Formula	Symmetry	Case	experimental value	Theory	Remark	Result
Na2ZnSiS4	I-4	on the lattice of Na2ZnSiSe4	-	rSCAN	-	calculated E<sub>gap</sub> 3.16 eV
CuGa<sub>4</sub>Pt	P4/mmm	-	-	LAK	-	D(E) averaged from about 0.2 eV below to about 0.2 eV above E<sub>F</sub> 0.311 states/eV per atom
Rh<sub>3</sub>Sr<sub>2</sub>Zn	R-3m	-	-	PBEsol	-	D(E) averaged from about 0.2 eV below to about 0.2 eV above E<sub>F</sub> 0.949 states/eV per atom; modulus of rigidity (Hill average) 38.23 GPa; polycrystalline Young's modulus (Hill) 102.2 GPa; C<sub>11</sub> 164.6 GPa; C<sub>12</sub> 89.98 GPa; C<sub>13</sub> 63.77 GPa
wurtzite zinc monoxide	-	[1-100] axis strained uniaxially by -0.5%	unstrained ZnO (wurtzite, P63mc): band gap 3.4 eV (300 K)	r2SCAN	-	calculated lowest direct bandgap 1.228 eV
CuTa<sub>2</sub>Zr<sub>2</sub>	I4/mmm	-	-	LDA	-	average volume per atom 17.8 Å³ per atom
orthorhombic lanthanum gallium oxide	-	+3.6% [100]/[010] shear strain	-	HSE06+BSE	-	RI at 589 nm (incl. excitons) 2.169
NbZrCN	Pmm2	-	-	r2SCAN-L	-	formation energy from the elements -1.15 eV/atom
Hg2Zn3STe4	R3m	-	-	LDA	-	average volume per atom 28.6 Å³ per atom
CaH<sub>6</sub>Pd	R-3m	-	-	PBEsol+SOC	-	formation energy from the elements -0.28 eV/atom
Ag<sub>5</sub>Hf	P4/mmm	-	-	rev-vdW-DF2	-	D(E) averaged from about 0.2 eV below to about 0.2 eV above E<sub>F</sub> 0.525 states/eV per atom
C<sub>2</sub>GeSi<sub>3</sub>	I-4m2	-	-	LDA	doubtful: it includes the strain energy of another functional's geometry	formation energy from the elements 0.18 eV/atom
Cs<sub>4</sub>In<sub>4</sub>PoTe<sub>3</sub>	I4mm	-	-	PBEsol	-	D(E) averaged from about 0.4 eV below to about 0.4 eV above E<sub>F</sub> 0.266 states/eV per atom